rhombohedral B₂MnO₆Zr (R-3), temperature: 300
functional: Boltzmann equation in PET-OMat, on a structure that the potential relaxed and DFT didn't
wave-like tunneling fraction of κL at 300 K from the Boltzmann transport equation with a machine learning potential: 5.70 %
Γ_4ph/Γ_total of heat-carrying modes (300 K, BTE, ML potential): 5.5 %
phonon MFP at 50% of cumulative κL at 300 K from the Boltzmann transport equation with an MLIP: 18.4 nm
BTE-calculated a-axis lattice thermal conductivity κL at T = 300 K using a machine learning potential (MLP): 5.64 W m-1 K-1
lattice thermal conductivity along the b axis at 300 K from the Boltzmann transport equation with a machine-learning potential: 5.64 W m-1 K-1
phonon thermal conductivity along the c axis at 300 K from the BTE with an ML potential: 4.75 W m-1 K-1

rhombohedral CN₃Ti₄ (R-3m)
functional: DFT (r2SCAN)
ΔEf: -1.72 eV/atom

orthorhombic O₆PoTi₂ (Pnma)
functional: r2SCANh
magnetic moment per atom: 0.00 μB/atom

tetragonal GeSi₃ (I-42d), (116) face
functional: DFT (r2SCAN)
remark: may be polar
E_surf: 1.46 J/m²

orthorhombic Cs₂SSe₂ (Pmc2₁)
functional: hybrid DFT (HSE06)
computed lowest direct bandgap: 1.90 eV
computed E_gap with SO coupling: 1.85 eV

monoclinic BaBiKO₇U (P2₁/m)
functional: hybrid DFT (HSE06)
ΔEf: -2.31 eV/atom

Bi2PTe3I3 (P31m)
functional: HSE06 with spin-orbit coupling
HSE06+SOC band gap: 0.44 eV
VBM spin splitting (HSE06): 238 meV
HSE06 spin-splitting energy ΔE at the CBM: 298 meV
linear spin-splitting coefficient at the conduction band minimum (HSE06): 3.15 eV Å
proportion of Rashba-type spin texture at the CB edge calculated with HSE06: 100 %
proportion of conduction band edge spin polarization along one axis, HSE06 hybrid functional: 50 %

monoclinic NiP₄Pt (P2₁/c), (010) face, treated as non-magnetic
functional: DFT (r2SCAN)
ionization potential: 5.41 eV